Computed values

Task: estimate the r2SCAN-D4//ωB97X-D3(BJ) result for the gas-phase dissociative ionization e⁻ + GeClI → GeCl⁺ + I + 2 e⁻ (remark: not checked against measurements).
Answer: thermochemical threshold energy at 0 K 10.31 eV